DFT results

At the r²SCAN+U level, LiCrBO3(OH) [Cc, no. 9] shows a formation energy of -2.2 eV per atom.

At the DFT (r2SCAN) level, Mg3InN3 [P21/c] shows a density of 4.07 g/cm³, an energy above competing phases of 48 meV/atom and a cohesive energy of 3.77 eV/atom.

At the DFT (r2SCAN) level, BaMoSe4 [I41/a] shows a theoretical least direct gap of 0.87 eV.

At the DFT (r2SCAN) level, Cu6In [P4/mmm, no. 123] shows a magnetic moment of 0.0 μB per atom.

At the r²SCAN+DMFT at 600 K with a fixed double counting level, ZrCo3Rh4 [I4/mmm] (double counting: fixed, bands: r2scan, kelvin: 600) shows a magnetic ions' share of the states at the poorer edge of the gap by DMFT, taken as 0 if there is no gap or a wide band sets it of 0.00 %.

According to DFT (r2SCAN), Ba6Si [P21/m, no. 11] has a largest atomic moment of 0.19 μB, a magnetisation of 0.00 T, a size of the spin polarisation at Fermi level of 0.00 % and a lead of parallel spins over the best other order of -10 meV per magnetic atom.

According to LAK, dicalcium silicide [Fm-3m, no. 225] has a magnetic moment of 0.0 μB per atom.

According to DFT (r2SCAN), YScF6 [P21/m] has a density of 4.48 g/cm³, an energy above competing phases of 27 meV/atom and a cohesive energy of 6.02 eV/atom.